bare β-Si3N4(0001), reaction SiH3* → SiH2* + H* (further dissociation; following SiH3(NiPr2) → SiH3* + NiPr2*; the grafted Si is bonded to one N of the surface), in-plane supercell area of 1.50 nm² by r2SCAN+rVV10 → change in the outward cell dipole on forming the adsorbed products, relative to the surface before the step -0.33 e Å
Si0.5Ge0.5(100)-(2×1):H (one H per dimer atom), etch step (*Ge)2(*SiH)Ge• + CHF3(g) → (*Ge)2(*SiH)GeF + CHF2(g) (the dangling bond taking F from CHF3), simulation cell of 1.22 nm² by r2SCAN+rVV10 (remark: one random arrangement of the alloy) → change in surface-normal dipole per cell at the TS vs. the pre-reaction surface (outward positive) 0.19 e Å, Hirshfeld atomic charge q(Ge) of the reacting atom at the TS 0.10 e, Hirshfeld atomic charge q(C) of the reacting atom at the TS 0.22 e, Hirshfeld atomic charge q(F) of the reacting atom at the TS -0.21 e, change in supercell dipole along the outward surface normal, from the pre-reaction surface to the post-reaction surface free of gaseous products -0.21 e Å